Calculated properties

[RPBE//r²SCAN+rVV10] initially bare Ge(100), with buckled dimers (p(2×2)), after adsorbing 7.8 Br per nm², removal of one surface atom as GeBr4(g), 1.28 nm² cell (remark: not checked against measurements; a rebuilt layer, which a real surface needn't reach; an upper bound): removal energy (at the easiest site found, with any ligands taken from the surface) = 0.64 eV
[LAK on r²SCAN geometries] amorphous In2O3, In atom (bonded to 5 O; to 6 O without the defect; 3.74 Å from the defect) at interstitial H (charge -1; as a hydroxyl; nearest metals In at 2.6 Å, In at 2.7 Å, In at 2.7 Å, In at 2.8 Å and In at 2.9 Å) (remark: such values missed their lab check, which had only other elements; a learned potential made the glass; it may ionize in a larger cell; metals trap two of the electrons, and in HSE06 such forms are almost never as stable as charge +1): quadrupole coupling C_Q of ¹¹⁵In = 255 MHz